compound, symmetry, theory, result
V8Cr2Mn, C2/m, r2SCAN, Drude plasma frequency 4.86 eV; RMS Fermi velocity 3.65 ×10⁵ m/s; interconnect figure of merit ρλ 8.79 ×10⁻¹⁶ Ω m²; smallest principal plasma frequency 4.51 eV; largest principal plasma frequency 5.07 eV; ρ × λ (best axis) 8.07 ×10⁻¹⁶ Ω m²
monoclinic GdO6Pb2Ta, "C2/m, #12", r²SCAN shifted to the HSE06 gap, photon energy at which the direct absorption coefficient reaches 1 μm⁻¹ 3.28 eV; calculated energy difference ΔE (absorption onset minus band gap) 0.31 eV; photon energy at which the direct absorption coefficient reaches 10 μm⁻¹ 4.37 eV; absorption coefficient at 589 nm from direct transitions 0.00 per μm; ideal PCE at 0.5 μm absorber thickness (direct transitions only) 2.0 %
tetragonal O10Sr4Tc3, "I4/mmm, #139", r²SCAN shifted to the HSE06 gap, ordinary refractive index at 589 nm 2.60; c-axis refractive index at 589 nm 2.47
tetragonal ordered TiTa2.5Nb0.5, "I4/mmm, #139", r2SCAN, Fermi-level density of states g(EF) in the presence of SOC 1.39 per eV per atom; cohesive energy Ec including the spin-orbit interaction 6.60 eV atom⁻¹
monoclinic La3STe2, "C2/m, #12", r²SCAN+rVV10, centroid of the occupied Te 5p PDOS (EF = 0) -3.82 eV; S 3p orbital occupancy per atom 4.5; centroid of the occupied S 3p PDOS (EF = 0) -4.76 eV
monoclinic Hf2Ni2Zn3, "C2/m, #12", r2SCAN, stiffness matrix element C44 103 GPa; stiffness matrix element C55 71.4 GPa; stiffness matrix element C66 57.3 GPa; stiffness matrix element C15 -10.0 GPa; stiffness matrix element C25 -3.8 GPa; stiffness matrix element C35 20.8 GPa
LaScO3, P63/mmc, r2SCAN, Vzz at the La nucleus 19.2 ×10²¹ V/m²; electric field gradient asymmetry η at the lanthanum nucleus 0.00; magnitude of the La quadrupole coupling constant 95.6 MHz; highest nuclear quadrupole resonance frequency of lanthanum 20.5 MHz; Vzz at the Sc nucleus -9.51 ×10²¹ V/m²; electric field gradient asymmetry η at the scandium nucleus 0.00
orthorhombic C10H4F2O2S, "Pnma, #62", r²SCAN+rVV10, E(VB) − E(VB−1) 0.00 eV
monoclinic FeSi2Y2, "C2/m, #12", r2SCAN, rigidity modulus 67.5 GPa; Young's modulus 163 GPa; ν 0.21; D_calc 4.95 g/cm3; bulk modulus 92.2 GPa; A^U 0.16
ZrI5, P-1, r²SCAN+rVV10, minimum zirconium–iodine bond distance d_min 2.70 Å; nearest-neighbour I–I distance 2.89 Å
trigonal AgP2ScSe6, "P-31c, #163", r²SCAN+rVV10, effective mass of holes in the a–b plane 1.8 m₀; hole effective mass along [001] 1.6 m₀
cubic AuBaCaSb, "F-43m, #216", r²SCAN+rVV10, average electron effective mass 0.18 m₀